| formula | symmetry | case | theory | remark | c-axis phonon thermal conductivity κph at T = 300 K [W/(m K)] | measured |
|---|---|---|---|---|---|---|
| Cd4Mg2S7Zn | R3m, rhombohedral | - | PBEsol | doubtful | 6.133 | - |
| C5PbSi4 | R3m, rhombohedral | - | r²SCAN | doubtful | 25.16 | - |
| CaCl2 | P-3m1, trigonal | - | r2SCAN+D3(BJ) | doubtful: two programs disagree under rev-vdW-DF2 | 1.217 | CaCl2 (Pnnm): thermal conductivity 4 W/(m K) |
| CdMgTe4Zn2 | R3m, rhombohedral | - | r²SCAN | doubtful | 4.000 | - |
| ordered HgS0.5Se0.5 | R3m, rhombohedral | - | PBEsol | doubtful: two programs disagree under PBEsol | 1.061 | - |
| LiMgSb | P6_3mc, hexagonal | - | PBEsol | doubtful: two programs disagree under PBEsol | 3.484 | - |
| MgO3Zr | R-3, rhombohedral | - | PBEsol | doubtful | 8.482 | - |
| AlBN2 | R3m, rhombohedral | at 1.5 GPa | r²SCAN | doubtful | 37.47 | - |